Relaxed structures from a DFT study of interstitial F in GeSi3 (P-4m2)

They can include metastable forms and reference structures, such as a clean host or a free molecule. Learned potentials proposed many of the starting structures, and made any amorphous part.

A periodic cell (FGe12Si36, charge +1), relaxed in r2SCAN with forces of up to 0.37 eV/Å left:
49
Lattice="-3.8855 -7.7711 -5.4926 3.8855 -7.7711 5.4926 -7.7711 3.8855 5.4926" pbc="T T T"
Si -5.866 -5.809 -2.691
Si -1.904 -5.814 -2.676
Si -1.946 -11.682 -1.395
Si -5.816 -7.784 -1.393
Si -1.954 -7.794 -1.391
Si -5.849 -3.865 -1.363
Si -1.938 -3.872 -1.366
Ge -0.01 -11.481 -0.011
Ge -3.889 -7.793 0.022
Ge -7.799 -3.916 0.028
Ge -3.889 -3.904 0.024
F 0.059 -14.295 0.346
Si -3.902 -9.737 1.418
Si -0.043 -9.614 1.387
Si -7.763 -5.871 1.394
Si -3.882 -5.851 1.408
Si 0.007 -5.823 1.415
Si -7.791 -1.958 1.397
Si -3.892 -1.966 1.404
Si 0.006 -2.015 1.484
Si 0.008 -13.18 1.646
Si -5.828 -5.877 2.745
Si -5.841 -1.993 2.736
Si -5.862 -9.768 2.752
Si -1.96 -9.715 2.758
Si -9.679 -5.851 2.762
Si -1.94 -5.837 2.751
Si -1.968 -1.954 2.767
Si -5.746 -11.802 3.966
Si 1.875 -7.886 3.973
Si -5.838 -7.816 4.091
Si -1.938 -7.782 4.087
Si -5.832 -3.929 4.076
Si -1.948 -3.903 4.094
Si -5.813 -0.052 4.063
Ge -7.77 3.282 5.113
Ge -3.888 -7.807 5.473
Ge 0.021 -7.828 5.47
Ge -3.896 -3.92 5.485
Ge -0.004 -3.891 5.492
Ge -7.769 -3.822 5.478
Ge -7.743 -0.013 5.492
Ge -3.886 -0.032 5.485
Si 0.052 -5.871 6.821
Si -3.885 -5.876 6.853
Si -3.89 -1.979 6.874
Si -1.888 -5.948 8.131
Si -5.86 -5.913 8.152
Si -5.806 -1.97 8.243
